Compound; Symmetry; Case; Functional; Remark; Result
reaction Al(CH3)2* + ScI3* → Al(CH3)2I* + ScI2* on the Al/Sc-terminated Al3Sc(111) surface; -; -; optB88-vdW//rev-vdW-DF2; "the same calculation in rev-vdW-DF2 missed its lab check; the saddle is only one stage's, and another may be higher; the barrier may be too low, as DFT didn't follow the whole path; DFT didn't follow the whole path; the top lies below the separated reactants or products"; Ea relative to separately adsorbed reactants 0.55 eV
2×1-reconstructed Si(100) with both atoms of each dimer terminated by one H apiece; -; reaction Si-H* + TiI4 → Si-I* + TiHI3, surface cell area 1.18 nm²; r2SCAN+rVV10; -; final-state (FS) bond length of the new Si–I bond 2.48 angstrom
amorphous In-Ga-O with In:Ga = 1:2; -; "In atom (with a share of the trapped electrons; neighbours O at 2.07, 2.08, 2.11 and 2.19 Å; nearest metal In at 3.15 Å; 3.18 Å from the defect) at interstitial H (charge -1; as a hydroxyl; nearest metals In at 2.4 Å, In at 2.7 Å, In at 2.7 Å, In at 2.8 Å and In at 3.0 Å)"; r2SCAN; "a learned potential made the glass; it may ionize in a larger cell; metals trap two of the electrons, and in HSE06 such forms are almost never as stable as charge +1; includes a lasting rearrangement of the glass"; excess s-electron population in the atomic sphere over that of the same atom in the absence of the defect 0.05
SiH3SiH2SiH2 on Si-terminated tetragonal WSi2(112); -; -; rev-vdW-DF2; -; "sum of net atomic Bader charges over the adsorbate 0.01 e; ΔΦ_ads at an area of 1.24 nm² per adsorbate -0.01 eV; highest harmonic wavenumber of the adsorbate 2139 cm⁻¹"
Ta solute at the (11-22)[1-100] symmetrical tilt grain boundary in hcp Ru; -; segregation site: most open Ru, boundary area per solute atom = 0.95 nm²; r2SCAN; this method missed its lab check; segregation energy relative to a substitutional site in bulk Ru (negative = favorable segregation) -0.34 eV
dissociative electron ionisation of an isolated NbOF3 molecule into NbF3⁺, atomic oxygen and 2 outgoing electrons; -; -; B2GP-PLYP-D3(BJ)//ωB97X-D3(BJ); not checked against measurements; thermochemical onset at 0 K 16.22 eV
the aqueous cleavage of the Ge-O bond of Ge(GeH3)3-OGeH3 (a cluster model of germanium's native oxide) by OH⁻; -; 3 further explicit waters, etchant at 1 mol/L, associative path; ωB97M-V/SMD//B3LYP-D4; "this method missed its lab check; rough, as its top isn't a saddle"; "ΔG‡(25 °C, largest rise from reactants or any earlier minimum) 34.8 kJ mol⁻¹; log10(k_Eyring/s⁻¹) per bond at 25 °C with 1 mol/L etchant 6.7; log_10 of the per-bond second-order Eyring rate constant (M⁻¹ s⁻¹) at 25 °C in the dilute limit 6.7"
TaF adsorbed on N-terminated ε-TaN(10-11); -; -; r2SCAN+rVV10//rev-vdW-DF2; the same calculation in rev-vdW-DF2 missed its lab check; E_f [reference phases: Ta(s), HF(g), H2(g)] -1.48 eV
gaseous CHClBrI⁻; -; doublet, in loosely held pieces, anion of: bromochloroiodomethane; ωB97X-D3(BJ); -; "vibrational zero-point energy 0.427 eV; lowest harmonic vibrational frequency 24 cm⁻¹; maximum harmonic vibrational wavenumber 3069 cm⁻¹"
amorphous Al3O3N; -; reaction Al-O + H2O → Al-OH + H-O of one molecule with one Al-O bond, at one 1.84 Å bond picked as typical, with the attacked Al bonded to 3 O and 1 N, and the leaving O to 3 Al at angles of 112° and 141° to the bond; PBE0-D3(BJ) on r2SCAN+rVV10 geometries; "the same calculation in r2SCAN+rVV10 missed its lab check on reaction energies; a learned potential made the glass; other bonds change too; the search is unsure in glasses with a metal; the molecule falls apart with no barrier"; reaction energy ΔE referenced to the isolated molecule and the bare glass, negative if favorable 0.66 eV
amorphous Ga-Zn oxide (Ga:Zn = 1:2); -; "O atom (bonded to 2 Ga and 1 Zn; 3.06 Å from the defect) at an O vacancy (charge 0; the missing O was bonded to 2 Ga and 2 Zn; nearest metals Ga at 1.6 Å, Ga at 1.7 Å, Zn at 2.6 Å, Zn at 2.8 Å and Zn at 3.3 Å)"; r2SCAN; "not checked against measurements; a learned potential made the glass; includes a lasting rearrangement of the glass; with the core hole its sign may differ"; "initial-state O 1s core-level binding energy shift relative to the O average in the defect-free film 0.21 eV; defect-induced initial-state shift in the O 1s binding energy of the same atom -0.26 eV"
wurtzite GaN doped with 16.7% Y on the cation sites; -; (0001) film, εxx = εyy = -2%, single SQS cell (Ga40Y8N48), single ferroelectric domain; LDA; not checked against measurements; "piezoelectric tensor element e33 0.94 C/m²; piezoelectric tensor element e31 -0.71 C/m²; piezoelectric tensor element e15 -0.51 C/m²; effective piezoelectric stress coefficient e31,f of a clamped film -1.08 C/m²"
HfSiO4; I41/amd; P on the Si site, charge 0, spin 1/2, about C2 symmetry, nucleus: O with 1 Si at 1.63 Å and 2 Hf at 2.12 to 2.26 Å, 3.31 Å from the atom with the most spin, mean of 2 alike; r2SCAN on HSE06 geometries; "this charge is never the stable one; in a test radical the isotropic part was over 25% off the all-electron value"; "¹⁷O isotropic hyperfine coupling constant -7.33 MHz; axial component of the ¹⁷O hyperfine tensor, (A∥ − A_iso)/2 -1.07 MHz"
GaSb; F-43m; substitutional Al on the Ga sublattice at an anti-phase boundary on (110), q = 0; PBEsol on rescaled r2SCAN geometries (VASP); not checked against measurements; "E_seg at the site nearest the fault plane, negative for binding 0.127 eV; segregation energy at the lowest-energy site near the fault (negative = bound) 0.003 eV"
CaPd2As2; I4/mmm; r²SCAN geometry; r2SCAN+SOC; -; "ballistic conductance per unit area across the (001) plane 0.620 ×10¹⁵ S/m²; ballistic conductance per unit area across the (100) plane 0.460 ×10¹⁵ S/m²; ballistic conductance per unit area across the (110) plane 0.467 ×10¹⁵ S/m²; ballistic conductance per unit area across the (101) plane 0.488 ×10¹⁵ S/m²; ballistic conductance per unit area across the (111) plane 0.476 ×10¹⁵ S/m²"
Al2SiO5 in the amorphous state; -; reaction Si-O + NH3 → Si-NH2 + H-O of one molecule with one Si-O bond, breaking one 1.6 Å bond picked to give a low-energy product, where the target Si has 4 bonds to O and the outgoing O has 1 to Si and 1 to Al, meeting at 156°; transition-state theory on r2SCAN+rVV10; "not checked against measurements; a learned potential made the glass; other bonds change too; the highest of 3 saddles; includes the molecule's move from another atom, where it may react more easily; rough, as the saddle's unstable mode wasn't resolved; a higher saddle may lie on the way; no tunnelling or back reaction"; "log10 of the pre-exponential factor in s⁻¹ at 25 °C, including the zero-point contribution 12.4; log10 of the pre-exponential factor in s⁻¹ at 400 °C, including the zero-point contribution 12.2; log10 of the pre-exponential factor in s⁻¹ at 900 °C, including the zero-point contribution 12.0"
C15 HfNi2; -; r²SCAN geometry; HSE06; -; "ballistic conductance per unit area across the (001) plane 0.402 ×10¹⁵ S/m²; ballistic conductance per unit area across the (110) plane 0.414 ×10¹⁵ S/m²; ballistic conductance per unit area across the (111) plane 0.432 ×10¹⁵ S/m²"
isolated neutral Re–Pb atom pair; -; head-on impact, CM-frame energies, lowest electronic state obtained; scalar-relativistic LDA; not checked against measurements; "apsis of the collision at 300 eV 1.034 angstrom; apsis of the collision at 1000 eV 0.787 angstrom; apsis of the collision at 3000 eV 0.594 angstrom"
CH3CH(CH2)OH/Ni(111); -; -; RPBE//rev-vdW-DF2; the same calculation in rev-vdW-DF2 missed its lab check; energy of formation from CH4(g), H2O(g) and H2(g) 3.52 eV
gaseous Ti(NMe2); -; -; ωB97M-V//PBE0-D3(BJ); -; quartet-to-broken-symmetry-doublet energy difference 11.9 kJ mol⁻¹
vacancy-compensated Y-doped Pca2₁ Hf0.5Zr0.5O2, Y on 6.25% of cation sites and vacancies on 1.56% of O sites; -; film orientation (001), biaxial strain 0%, alloy model: one Hf15Zr15Y2O63 SQS, domain state: single, tensor axes: 1 = long axis, 3 = P direction from the fluorite reference; PBEsol; not checked against measurements; piezoelectric charge constant d33,f of a clamped film, perpendicular to the film plane -3.62 pm/V
wurtzite AlN; P63mc; Ge on the N site, charge -1, atom: Ge with 4 Al at 2.20 to 2.23 Å, part of the defect; PBEsol ΔSCF on r2SCAN geometries; such values missed their lab check; ΔEB(Ge 2p) relative to Ge_Al (q = +1) -5.42 eV
isolated neutral S–Hf atom pair; -; energetically lowest electronic state obtained; scalar-relativistic r2SCAN; -; "HOMO level at 0.25 Å separation -4.83 eV; HOMO level at 0.3 Å separation -5.28 eV; HOMO level at 0.35 Å separation -5.40 eV; HOMO level at 0.4 Å separation -4.43 eV; HOMO level at 0.45 Å separation -3.96 eV; HOMO level at 0.5 Å separation -4.15 eV"
a single Ru adatom on Co(0001) with In in a quarter of its top layer; -; -; RPBE; "the same calculation in r2SCAN+rVV10 missed its lab check on metal adatoms; the added element's arrangement is assumed; one such structure, met by chance"; adsorption energy referenced to the free atom, for the incorporated or reconstructed state -5.369 eV
amorphous In-Ga-Zn oxide (In:Ga:Zn = 1:3:2); -; "Ga atom (bonded to 4 O; 3.74 Å from the defect) (the higher in coupling of 2 such) at an O vacancy (charge 0; the missing O was bonded to 3 Ga; nearest metals Ga at 1.4 Å, Ga at 1.7 Å, Ga at 2.1 Å, Ga at 3.5 Å and Ga at 3.5 Å)"; HSE06 on r2SCAN geometries; "such values missed their lab check; a learned potential made the glass"; quadrupole interaction constant C_Q of the ⁷¹Ga nucleus 15.7 MHz
chlorinated monoclinic HfO2(-111), with 2.3 terminal Cl and 6.9 bridging Cl per nm²; -; etch step *HfCl2 + HCl(g) → *HfCl2-Cl + H (on 1 O) (HCl splitting its H-Cl bond), at a site where one Hf atom starts bonded to O at 1.98, O at 2.03, O at 2.06, O at 2.17, O at 2.31, Cl at 2.42, Cl at 2.73 Å, 1.31 nm² cell; r2SCAN+rVV10; "not checked against measurements; an adsorbed atom ends beneath the surface; includes the strain of a crowded layer; other bonds change too"; energy of the lowest-lying product found for the same dissociation relative to the separated reactants (connectivity may differ from that written) 0.74 eV
β-Si3N4; -; Mn on the Si site, lowest-energy configuration for each charge state; r2SCAN; "the supercell may bias an open shell's anisotropy; not checked against measurements"; "strain derivative of the defect formation energy, dE_f/dε, for biaxial tension in the (001) plane, q = -1, EF at the VBM -156 meV/%; strain sensitivity of the defect formation energy under [100] uniaxial tensile stress, signed minimum over orientations (q = -1, Fermi level at VBM) -81 meV/%; strain coefficient of the formation energy (tension positive) for uniaxial loading along [100] with free lateral relaxation, most positive over orientations, charge -1, Fermi level at EV 3 meV/%"
wurtzite Al0.67Sc0.33N with 2.08% Ti on the cation sublattice and 2.08% C on the anion sublattice; -; fully relaxed, single Al31Sc16TiCN47 SQS; r2SCAN+rVV10; -; "cell volume divided by the number of cation sites 23.10 Å^3; axial ratio 1.522; mean wurtzite u value 0.3972"
pristine monolayer hexagonal BN (h-BN), free-standing, with a single sodium atom on it; -; -; RPBE on r2SCAN+rVV10 geometries; not checked against measurements; activation energy for penetration of the sheet from the site where it lands 9.01 eV
Si2N2O in the amorphous state; -; reaction Si-O + H2 → Si-H + H-O of one molecule with one Si-O bond, for one representative 1.6 Å Si–O bond, attacked Si coordinated by 3 O and 1 N, leaving O by 2 Si, Si–O–Si angle 145°; r2SCAN+rVV10; a learned potential made the glass; ZPE(pre-reaction complex) − ZPE(free molecule) − ZPE(empty glass) 0.09 eV
crystalline GaAs (F-43m) containing 6.25 Al_Ga impurities per hundred Ga sites (1.4×10²¹ cm⁻³); -; periodic dopants in charge state q = 0, undoped lattice parameters from r2SCAN, w/o SOC; r2SCAN; not checked against measurements; "position of the L conduction-band minimum relative to Ec before doping 0.411 eV; change in L-valley energy upon doping, measured from the conduction band edge -0.033 eV"
O2 adsorbed on Ir(111) precovered with 1.2 (MeCp) per nm²; -; 1.61 nm² cell; optB88-vdW//rev-vdW-DF2; "the same calculation in rev-vdW-DF2 missed its lab check on clean surfaces; the clean surface's cell may differ in width"; change in adsorbate binding energy from the clean surface (positive = weakened, negative = strengthened) -0.16 eV